Calculated properties

formula & case & method & remark & E$_{a}$ (overall, without ZPE) [eV] \\
\hline
hydrogen diffusion toward the stepped Rh(211) surface from below & adsorbed hydrogen at 15.5 atoms per nm² (11 per cell), only the most loosely bound atom below the surface, moving from its most favorable site between 2.15 and 4.3 Å deep to the most favorable one at most 2.15 Å deep & r2SCAN+rVV10 on rescaled rev-vdW-DF2 geometries & not checked against measurements; the slab may have a lower magnetic state & 0.37 \\